Simulation summary

Crystal	Symmetry	System	Theory	Remark	Result
Se$_{4}$Sn$_{2}$TaTe$_{2}$	No. 156	-	BEEF-vdW	-	density of states within about 0.2 eV of the Fermi energy 0.449 states/eV per atom
Ca$_{2}$NiPdZn	No. 44	at 5 GPa	PET-MAD-S 1.6 (machine-learned potential)	-	volume per atom 18.6 Å3/atom
GaO$_{6}$Y$_{3}$	No. 36	-	SevenNet-l3i5 (machine-learned potential)	without LO-TO splitting	ω$_{max}$(Γ) 637 cm-1
GeMo	No. 198	-	hybrid DFT (HSE06)	-	volume per atom 15.1 Å3/atom
CHfNNb	No. 109	-	DFT (r2SCAN)	-	density of states within about 0.2 eV of the Fermi energy 0.280 states/eV per atom
C$_{4}$HfWZr$_{2}$	No. 47	-	AM05	-	density of states within about 0.2 eV of the Fermi energy 0.329 states/eV per atom
Ca$_{2}$CuPt$_{3}$	No. 166	-	DFT (PBEsol)	-	bulk modulus B 133 GPa
Al$_{4}$AsP$_{3}$	No. 160	at 2 GPa	DFT (r2SCAN)	-	a 3.876 Å; cell parameter along the c axis 37.99 Å; calculated density 2.779 g/cc; avg. NN distance r$_{NN}$ 2.361 Å; shortest bond length from As to its first coordination sphere 2.401 Å; first-shell As bond distance (max.) 2.433 Å